DFT results

Calculations on an adlayer of dmbd on Ru(0001) (1.59 nm² cell, dmbd: 2,3-dimethylbutadiene) with rev-vdW-DF2 (remark: a forced packing, past saturation) yield a φ (coverage 3.8 nm⁻²) of 3.46 eV, a mean net charge per adsorbate from Bader analysis, coverage 3.8 per nm² of -0.56 e, a φ (coverage 4.4 nm⁻²) of 3.48 eV and a mean net charge per adsorbate from Bader analysis, coverage 4.4 per nm² of -0.54 e.
Calculations on CH3CH2CH2CH3* → CH3CH2CH2CH2* + H* on Rh(211) with harmonic transition-state theory on r2SCAN+rVV10//rev-vdW-DF2 (remark: the same calculation in rev-vdW-DF2 missed its lab check on barriers; the slab's lower magnetic state isn't used) yield a log10(k1/s⁻¹), forward step, T = 200 °C of 8.5, a log10(k1/s⁻¹), forward step, T = 300 °C of 9.1, a log10(k1/s⁻¹), forward step, T = 400 °C of 9.6, a lg(k_rev/s⁻¹) at 300 °C, site-normalised, unit coverages of 5.9 and a log10 of the reactive sticking coefficient at 300 °C of 0.0.
Calculations on niobium at the aluminum position in sapphire (Al2O3) (charge +2, no free-carrier scattering, 1e20 defects/cm³) with r2SCAN + T-matrix and Boltzmann transport (remark: this method missed its lab check on dopants that give free carriers; the defect's scattering is probably a little low; may not be converged in the phonon mesh) yield a phonon thermal conductivity normal to the c-axis at 300 K of 27.9 W/(m·K) and a phonon thermal conductivity parallel to the c-axis at T = 300 K of 28.5 W/(m·K).
With LAK on r2SCAN geometries, we obtain for an H atom (of a hydroxyl; nearest O at 0.964 and 2.40 Å; its O has In at 2.11 Å (which has 4 O), In at 2.13 Å (5 O)) at an O vacancy holding two H (charge +2; as one H on metal and a hydroxyl; the missing O was bonded to 2 In and 2 Zn; nearest metals In at 2.0 Å, In at 2.2 Å, Zn at 2.2 Å, Zn at 2.3 Å and Ga at 3.4 Å) in amorphous InGaZnO4 of low density (5.24 g/cm³) (remark: such values missed their lab check, which had only other elements; a learned potential made the glass) a ²H quadrupole coupling constant C_Q of 0.312 MHz and an electric field gradient asymmetry parameter of 0.02.
With transition-state theory on optB88-vdW//r2SCAN+rVV10, we obtain for the reaction Ru(PhEt)(Et-chd) → Ru(PhEt)* + Et-chd (Ru(PhEt)(Et-chd) = (1-ethyl-1,4-cyclohexadiene)(ethylbenzene)ruthenium) at a full inhibitor layer of acetylacetone (enol) (bound by Hacac + NH2* → C5H7O2* + NH3; 3.4 per nm²) on a-Si3N4 with 4.3 NH2/nm² and 4.3 NH/nm² (1.16 nm² cell, gas at 10 Pa) (remark: not checked against measurements; crowded by its periodic images; from a constrained structure, not a true saddle; its edge-sharing tetrahedra may be unusually reactive; one patch of a glass that a learned potential made; the final products' energy is unknown; the slab has a lower form; with estimated vibrations) a log₁₀ of the net reaction rate per surface site (s⁻¹) at 150 °C, side reactions ignored of -53.8, a log₁₀ of the net reaction rate per surface site (s⁻¹) at 250 °C, side reactions ignored of -43.4 and a log₁₀ of the net reaction rate per surface site (s⁻¹) at 350 °C, side reactions ignored of -36.3.
Calculations on an O atom (bonded to 3 In and 1 Zn at 2.07 to 2.34 Å) in a-In–Ga–Zn–O with cation ratio In:Ga:Zn = 5:1:3 (defect-free, quenched sample 2) with r²SCAN (remark: such values missed their lab check; a learned potential made the glass) yield a ¹⁷O NMR quadrupolar coupling parameter C_Q of 4.04 MHz and an electric field gradient asymmetry parameter of 0.14.
Calculations on SiH2I2* → SiHI2* + H* on Si-terminated CoSi2(111) with 16.1 Si/nm² preadsorbed (1.12 nm² cell) with r2SCAN+rVV10//rev-vdW-DF2 (remark: the same calculation in rev-vdW-DF2 missed its lab check on clean surfaces' barriers) yield an intrinsic activation energy of the surface step, from the adsorbed reactant of 0.46 eV, an Ea,rev (from separately adsorbed products) of 1.53 eV and an energy of the activated complex relative to the reactant in the gas phase of -0.06 eV.
With PBEsol + Boltzmann transport with a constant mean free path, we obtain for La3Ru8B6 in Fmmm (r2SCAN structure, axes a < b < c) (remark: not checked against measurements) a transverse orbital magnetoresistance Δρ/ρ at Bλ = 100 T nm (averaged over three axes) of 3.6 %, a transverse orbital magnetoresistance Δρ/ρ at Bλ = 1000 T nm (averaged over three axes) of 65 %, a longitudinal orbital MR (three-axis average, field × mean free path = 100 T nm) of 1.4 % and a longitudinal orbital MR (three-axis average, field × mean free path = 1000 T nm) of 20 %.
With r2SCAN-D4//PBE0-D3(BJ), we obtain for the gas-phase reaction GaMe2Cl + NH3 → GaMe2(NH2) + HCl (remark: not checked against measurements) a reaction enthalpy ΔHr at T = 298 K of 87.5 kJ mol⁻¹.
Calculations on gaseous Ir(dmae) (name: (2-dimethylaminoethoxo)iridium) with r2SCAN-D4//ωB97X-D3(BJ) (remark: not checked against measurements; a ground state's spin is unsure) yield an adiabatic electron affinity (EA_a) of 0.75 eV and a vertical detachment energy of the anion of 1.06 eV.
With ωB97M-V//ωB97X-D3(BJ), we obtain for the gas-phase dissociation AsI3⁻ → AsI2⁻ + I (remark: not checked against measurements; a ground state's spin is unsure) a ΔE of dissociation at 0 K of 1.88 eV.
With GGA-PBEsol, we obtain for a single Cu adatom on Mo(110) with Mn in a quarter of its top layer (remark: the same calculation in r2SCAN+rVV10 missed its lab check on metal adatoms; the added element's arrangement is assumed) a ΔE_ads from the free atom (negative = exothermic) of -3.813 eV.
Calculations on Chevrel-phase LaMo6S8 (r2SCAN structure) with GGA-PBEsol yield a ρ₀λ product along a (constant mean free path approximation) of 80.4 ×10⁻¹⁶ Ω m², a product of bulk resistivity and electron mean free path for current along c, with constant mean free path of 27.1 ×10⁻¹⁶ Ω m² and a resistivity scaling figure of merit ρλ (constant-λ approximation, from orientation-averaged σ) of 48.6 ×10⁻¹⁶ Ω m².
Calculations on the gas-phase dissociation In(MeCp)Me2 → InMe2 + MeCp with r2SCAN-D4//ωB97X-D3(BJ) (remark: not checked against measurements) yield a BDE at 0 K of 2.33 eV.
With DD-PBE0, we obtain for oxygen interstitial (O_i) in a-In-Ga-Zn-O with In:Ga:Zn = 3:1:2 (at a site where it rests at charge 0 as a peroxide ion, with O bonded to Zn at 2.16 Å, In at 2.21 Å, In at 2.40 Å, and O bonded to In at 2.12 Å, In at 2.25 Å, Fermi level at the conduction band minimum, against ½O2) (remark: a learned potential made the glass; not checked against measurements, and a related check on crystals missed; one site in one model) an E_form, charge state 0 of 0.64 eV.
With PBE0-D3(BJ) on r2SCAN+rVV10 geometries, we obtain for the reaction Si-N + HF → Si-F + H-N of one molecule with one Si-N bond in hydrogenated a-SiCN containing 39 atom % H (Si36N22C28H54 supercell) (at one 1.72 Å bond picked as typical, with the attacked Si bonded to 3 N and 1 C, and the leaving N to 1 H and 2 Si at angles of 118° and 128° to the bond) (remark: not checked against measurements; the glass is a bond-switching model) an insertion energy of the intact molecule from the gas phase to a site beside the bond in the empty glass of -0.30 eV.